Computed values

a-InGaZnO4 (cooling rate 270 K/ps), Zn atom (bonded to 5 O at 1.95 to 2.29 Å), defect-free, quenched sample 3 / HSE06 on r²SCAN geometries (remark: such values missed their lab check; a learned potential made the glass; the sign means little, as η is near 1) / nuclear quadrupole coupling constant C_Q of ⁶⁷Zn: -22.2 MHz
an O vacancy near the interface of amorphous Al2O3 on amorphous InGaZnO4, 1.5 Å into the amorphous InGaZnO4 from interface 1, total charge +2, reaction: H in the O vacancy + H on a nearby anion → the vacancy + H2 / HISS (remark: one path at one site in one model; not checked against measurements) / barrier for the forward reaction: 1.44 eV
C40 TaSi2 [P6_222] / TASK (remark: not checked against measurements) / G/A (ballistic) across (0001): 0.341 ×10¹⁵ S/m² / G/A (ballistic) across (10-10): 0.364 ×10¹⁵ S/m² / G/A (ballistic) across (11-20): 0.382 ×10¹⁵ S/m² / G/A (ballistic) across (10-11): 0.389 ×10¹⁵ S/m² / orientation-averaged ballistic conductance per unit area: 0.382 ×10¹⁵ S/m²
(2×2)-O_fcc/Ir(111) at θ_O = 0.25, C atom (bonded to H and 2 C, and to Ir of the surface; C-C 1.42 to 1.49 Å, C-surface Ir 2.23 Å) of intact adsorbed pyrrole, coverage 0.98 per nm² / r²SCAN+rVV10 (remark: a bond of the surface opens) / length of the C–H bond: 1.08 Å / height above the topmost non-hydrogen atom of the adsorbate-free surface: 1.0 Å
gas-phase ion-pair formation e⁻ + AsH2(NEtMe) → AsH(NEtMe)⁺ + H⁻ + e⁻ / CCSD(T)//ωB97X-D3(BJ) (remark: not checked against measurements) / thermochemical threshold E_th(0 K): 8.69 eV
H-capped silicon (100)-(2×1) surface, one H on each atom of the dimers, dichlorobis(cyclopentadienyl)hafnium adsorbed, 1.18 nm² cell / optB88-vdW//r²SCAN+rVV10 (remark: not checked against measurements) / molecular adsorption energy (negative if bound): -0.73 eV
P42/nmc tetragonal Hf0.5Zr0.5O2 containing 37.5% cerium on the metal sites, stress-free, one quasi-random Ce12Hf10Zr10O64 cell / PBEsol (remark: the same calculation in r2SCAN+rVV10 missed its lab check) / mean static dielectric constant at fixed strain: 45.1 / lowest eigenvalue of the clamped static dielectric tensor: 30.2 / second-largest principal static permittivity at constant strain: 42.0 / largest eigenvalue of the static dielectric tensor at fixed strain: 63.0
pair of neutral Ga and As atoms in vacuum, lowest electronic state found, relative to the separate atoms / scalar-relativistic MP2 (remark: not checked against measurements) / potential energy of interaction with the atoms 0.25 Å apart: 10404.2 eV / potential energy of interaction with the atoms 0.7 Å apart: 529.8 eV / potential energy of interaction with the atoms 0.8 Å apart: 297.3 eV / potential energy of interaction with the atoms 0.9 Å apart: 170.9 eV / potential energy of interaction with the atoms 1 Å apart: 102.1 eV / potential energy of interaction with the atoms 1.1 Å apart: 62.86 eV
CH2C(C)C(C)CH2O(ads) → CH2C(C)C(C)CH2(ads) + O(ads) on the Ru(0001) surface / r²SCAN+rVV10//rev-vdW-DF2 (remark: not checked against measurements) / reaction energy relative to isolated adsorbed species, without coadsorbate interactions: -1.38 eV
abstraction IrH(CO)4(g) + CH3(g) → Ir(CO)4(g) + CH4(g) / PW6B95-D3(BJ)//ωB97X-D3(BJ) (remark: the same calculation in ωB97M-V missed its lab check on transition metals' reaction enthalpies; strong spin-orbit coupling is left out) / 298 K reaction enthalpy: -145.6 kJ mol⁻¹
reaction CH4* → CH3* + H* on Al/Ni-terminated NiAl(110) precovered with 5.3 CH3 per nm², 0.94 nm² cell / harmonic transition-state theory on RPBE//rev-vdW-DF2 / log₁₀ of the forward rate constant k_f (s⁻¹) at 200 °C: -6.6 / log₁₀ of the forward rate constant k_f (s⁻¹) at 300 °C: -3.6 / log₁₀ of the forward rate constant k_f (s⁻¹) at 400 °C: -1.5 / log10 of the backward rate constant in site⁻¹ s⁻¹ at 300 °C and unit coverages: 7.0 / log10 of the reactive uptake coefficient at 300 °C, excluding site blocking by the layer: -16.9
H_i near the SiO2/Si0.75Ge0.25(110) interface, Si0.75Ge0.25 strained to Si, 0.1 Å into the Si0.75Ge0.25 from interface 2, bonded to 2 Si at charge +1, bonded to 1 Si at charge -1 / HSE06 (remark: one site in one model; its depth differs with its charge) / net spin magnetic moment in charge state +1: 0.00 μ_B / shortest bond length of the H atom, to Si, charge state +1: 1.581 Å / Q(H) from IAO analysis, charge state +1: -0.16 e
C54 TiSi2, Ge-on-Ti substitution / RPBE (remark: not checked against measurements) / lowest principal elastic dipole moment (positive sign: defect expands the lattice): 0.9 eV / intermediate principal elastic dipole component (sign convention: positive = expansive): 4.4 eV / largest principal value of the elastic dipole tensor (positive for lattice expansion): 13.7 eV
an extra Rh atom in amorphous Ru37Ta37N26, relaxed from the largest voids, mean over sites / r2SCAN (remark: a learned potential made the glass) / Q_B(Rh) at the TS of the lowest-E_a hop: -0.52 e / atoms-in-molecules (AIM) volume of Rh at the saddle of the easiest diffusion jump: 17.7 Å3 / magnetic moment of Rh at the easiest hop's saddle: 0.0 μ_B / d_min(Rh–X), X = any atom, at the lowest-energy-barrier saddle point: 2.12 Å
α-quartz SiO2 [P3_221], pair made of a P-on-Si substitution and an O self-interstitial, charge +1, C1 symmetry, local vibrational mode: the highest of 2, shared by the defect's P and O, in a phonon gap / r2SCAN (remark: its lab check passed, but had no case like this) / harmonic frequency: 1016 cm⁻¹ / harmonic vibrational frequency with ¹⁸O substituted for ¹⁶O at the defect O atom: 990 cm⁻¹ / harmonic LVM frequency (¹⁸O instead of ¹⁶O on one atom 1.47 Å away from the defect oxygen): 1005 cm⁻¹
lanthanum-doped HfO2 in the polar Pca2_1 phase, La on 12.5% of cation sites with compensating V_O on 3.12% of O sites, (001) film at -2% biaxial strain, one quasi-random Hf28La4O62 cell, single domain, axis 1 the long one and 3 along the polarization as counted from fluorite / r2SCAN (remark: not checked against measurements; the polar phase is strongly distorted) / d33,f along the film normal: 0.34 pm/V
rocksalt (RS) Al0.75Sc0.25N supercell with 18.8 substitutional Zn atoms per 100 cation sites and 6.25 compensating vacancies per 100 N sites, stress-free, one quasi-random Al27Sc12Zn9N45 cell / PBEsol (remark: not checked against measurements) / cell parameter a: 4.225 Å
Hf1 Re1 Si1 [P-62m], r2SCAN structure / r²SCAN with spin–orbit coupling + Boltzmann transport with a constant mean free path (remark: the same calculation in r2SCAN missed its lab check; so anisotropic that a polycrystal's value can lie far from the mean) / low-field Hall coefficient R_0 for H ∥ a at T = 295 K: 13.5 ×10⁻¹⁰ m³/C / low-field ordinary R_H (295 K, H ∥ c): 14.4 ×10⁻¹⁰ m³/C / ordinary ⟨R_H⟩ (295 K, B → 0, orientation average): 13.8 ×10⁻¹⁰ m³/C
reaction CH2CCH* + O* → CHCCH* + OH* on the W(110) surface / harmonic transition-state theory on r²SCAN+rVV10//rev-vdW-DF2 (remark: the same calculation in rev-vdW-DF2 missed its lab check on barriers) / base-10 logarithm of the per-site forward rate constant in s⁻¹ at 200 °C and unit coverages: -6.2 / base-10 logarithm of the per-site forward rate constant in s⁻¹ at 300 °C and unit coverages: -2.8 / base-10 logarithm of the per-site forward rate constant in s⁻¹ at 400 °C and unit coverages: -0.4 / log10 of the backward rate constant in site⁻¹ s⁻¹ at 300 °C and unit coverages: 5.8
near-interfacial V_O defect containing 2 added H atoms, a-Al2O3 on a-InGa3Zn2O8, 0.3 Å into the amorphous InGa3Zn2O8 from interface 1 / r2SCAN (remark: one site in one model; includes a wider rearrangement of the stack; a lower structure may be missing; not checked against measurements) / binding energy of 2 H relative to free atoms (positive = bound), in charge state +2 before and after: 5.28 eV / total detachment energy of 2 H to free atoms, Fermi level at the conduction band edge of amorphous InGa3Zn2O8: 5.28 eV
gas-phase dissociation AlH2(NEtMe) → AlH(NEtMe) + H / ωB97M-V//ωB97X-D3(BJ) (remark: not checked against measurements) / dissociation energy at 0 K: 3.73 eV
antiparallel bilayer ZrSe2 sliding from AbC AcB to AbC BaC stacking, under a vertical pressure of 8 GPa, sites lettered from the bottom, anions in capitals / r²SCAN+rVV10 (remark: not checked against measurements) / lattice constant a (taken from the isolated layer and kept fixed): 3.791 Å / electrostatic potential step change (top − bottom, in vacuum): -116.6 mV / magnitude of ΔP_2D/2 on switching (out-of-plane dipole per unit area): 0.516 pC/m / energy barrier to lateral sliding of the layers: 60.40 meV per unit cell / area-normalised energy barrier to interlayer sliding: 4.852 meV Å⁻² / maximum shear stress along the interlayer sliding path: 1107 MPa
capture of a free electron by vapor-phase As(NH2)3 with dissociation to As(NH2)2⁻ + NH2 / B2GP-PLYP-D3(BJ)//ωB97X-D3(BJ) (remark: not checked against measurements) / thermochemical threshold E_th(0 K): 2.39 eV
a-Si3N4 with an areal density of 4.3 per nm² for NH2 and 4.3 per nm² for NH, reaction ZrCp(NMe2)3 → ZrC11H23N3* (in which the surface's N-Si bond parts; ZrCp(NMe2)3 = (cyclopentadienyl)tris(dimethylamido)zirconium), 1.16 nm² cell, gas at 10 Pa / transition-state theory on rev-vdW-DF2//r²SCAN+rVV10 (remark: this method missed its lab check on sticking probabilities; its edge-sharing tetrahedra may be unusually reactive; one patch of a glass that a learned potential made; the slab has a lower form; with estimated vibrations) / log10 of the surface reaction rate constant relative to the adsorbed state, k in s⁻¹, T = 250 °C: -4.5
hydroxyl-terminated monoclinic HfO2(-111) with 2.3 terminal and 2.3 bridged OH per nm², gain peak (mostly the O-H stretch of hydrogen-bonded OH bonded to two Hf; the higher in wavenumber of 2 such) in the infrared difference spectrum (after less before, reacting groups only, field normal to the surface, 20 cm-1 line width) of the step O-H* + Hf(OMe)4 → O-Hf(OMe)3* + MeOH, 1.3 nm² cell / r²SCAN+rVV10 (remark: such values missed their lab check in r2SCAN+rVV10; the product may have lower forms) / harmonic vibrational frequency: 3475 cm⁻¹
bulk AlF3 [R-3c], etch reaction AlF3(s) + 2 CH3SH(g) → AlF(SCH3)2(g) + 2 HF(g) / RPBE//r²SCAN+rVV10 (remark: only r2SCAN+rVV10 has a lab check's verdict) / net reaction energy per atom removed: 3.25 eV
the transition state of the gas-phase ligand exchange Ru(C2H5)Cp(CO)2 + AlI3 → RuCpI(CO)2 + Al(C2H5)I2, singlet path / ωB97X-D3(BJ) / Ru···C separation in the bond undergoing cleavage: 3.11 Å / Ru-C Mayer bond order (breaking bond): 0.14 / Al···I separation in the bond undergoing cleavage: 2.57 Å / Al-I Mayer bond order (breaking bond): 0.80 / forming Ru–I bond length: 3.40 Å / Mayer's bond order for the nascent ruthenium-iodine bond: 0.23
pseudomorphic Fe film on fcc Co(110) / r²SCAN+rVV10 (remark: this method missed its lab check on wetting) / energy per atom to add ML 1, referenced to strain-free bulk metal (negative if wetting): -0.15 eV / film growth energy per atom for monolayer 2, referenced to the relaxed bulk metal: 0.12 eV / film growth energy per atom for monolayer 3, referenced to the relaxed bulk metal: 0.03 eV / formation energy of the first monolayer per unit area, from the bulk metal and the bare substrate: -0.28 J m⁻² / energy released per atom on forming the first monolayer from free gas-phase atoms (positive if exothermic): 5.04 eV / burial energy per atom of the first monolayer, below the substrate's top layer: 0.20 eV
aqueous Si–N hydrolysis of the Si(NHSiH3)F2-NHSiH3 cluster model of SiN_x with water as the attacking species, 3 further explicit waters, in pure water, associative path / r²SCAN-D4/SMD//B3LYP-D4 (remark: this method missed its lab check; ωB97M-V's Si-N barriers are far below those from measured etch rates) / Gibbs free energy of activation ΔG‡ at 25 °C for the greatest climb from the reactants or any previously reached minimum: 31.0 kJ mol⁻¹ / lg(k/s⁻¹) per bond from Eyring theory in pure H2O at 25 °C: 7.4
N1 Ta1 [P-6m2], Al interstitial migration / r2SCAN (remark: not checked against measurements) / migration barrier within the (001) plane: 2.75 eV / upper bound on the 3D migration barrier: 4.25 eV / dissolution energy of Al at the rate-limiting saddle point (reference: bulk aluminum): 12.37 eV
non-crystalline In–Ga–Zn oxide with [In]:[Ga]:[Zn] = 1:4:1, O atom (bonded to 2 Ga and 1 Zn at 1.83 to 1.97 Å), defect-free, quenched sample 2 / r²SCAN with semicore states (remark: such values missed their lab check; a learned potential made the glass) / ¹⁷O QCC (C_Q): 5.47 MHz
Hf1 O4 Zr1 [Pc], pair made of a C-on-O substitution and a Si-on-Hf substitution, an ordered alloy, in its lowest form at each charge / HSE06 (remark: not checked against measurements) / minimum principal component of the elastic dipole tensor, charge state +2, Fermi level at the valence band maximum (positive for expansion): -12.2 eV / elastic dipole P_mid (intermediate eigenvalue, positive for outward expansion of the crystal), charge +2, E_F = VBM: -0.3 eV / highest principal component of the elastic dipole tensor, P_max (charge state +2, Fermi level at the valence band maximum, positive for expansion of the host): 3.4 eV